Simulation summary

* Ga₅Al₃N₇P (P3m1): LAK (remark: doubtful: it includes the strain energy of another functional's geometry) formation energy -0.81 eV per atom
* RbK₂I₃ (P3̄m1): PBEsol formation energy -1.63 eV per atom
* lithium niobate-type zinc metagermanate: r²SCAN formation energy -1.69 eV per atom
* Sc₃Pd₂Au (P4/mmm): MACE-MPA-0 (machine-learned potential) formation energy -0.86 eV per atom
* Mg₂AuZn₃ (R3̄m): PET-OMat-S (machine-learned potential) formation energy -0.28 eV per atom
* MnCo₅Pd₂ (I4/mmm): r2SCAN+rVV10 formation energy -0.04 eV per atom
* Ir₃Si₂ (P3̄m1): r²SCAN formation energy -0.68 eV per atom
* MgGeBi₂ (I4̄2d): HSE06 formation energy 0.04 eV per atom